First-principles data

| formula | case | method | remark | relaxation volume (charge -1, Fermi level at the valence band top) [Å³] | relaxation volume (charge -1, Fermi level at the conduction band bottom) [Å³] | slope of the formation energy with tensile biaxial strain in the (001) plane (charge -1, Fermi level at the valence band top) [meV/%] | slope of the formation energy with tensile strain under uniaxial stress along [100] (charge -1, Fermi level at the valence band top, minimum over orientations) [meV/%] | slope of the formation energy with tensile strain under uniaxial stress along [100] (charge -1, Fermi level at the valence band top, maximum over orientations) [meV/%] |
|---|---|---|---|---|---|---|---|---|
| w-aluminum nitride | (S_{N} + S_{N}) complex, most stable geometry for each charge state | DD-r2SCAN | not checked against measurements | 31.5 | 24.5 | -654 | -250 | -197 |
| α-quartz silica | (Al_{Si} + Zr_{Si}) complex, most stable geometry for each charge state | HSE06 | the pair may not be bound; not checked against measurements | 31.6 | 14.7 | -125 | -87 | -17 |